Q: What does r2SCAN on r2SCAN+rVV10 geometries give for a Cl atom (bonded to Al of the surface) of reacted BCl3 (split into BCl2 (on Al and O) and Cl (on Al)) on clean (0001)-oriented α-Al2O3 surface (coverage 0.73 per nm²) (remark: other products may be lower)?
A: The Bader charge of Cl (ground state) is -0.83 e, the Bader charge of Cl (with the core hole, counting its charge) is 0.03 e and the adsorbate's gain of Bader electrons with the core hole (which overstates the charge transfer) is 0.13.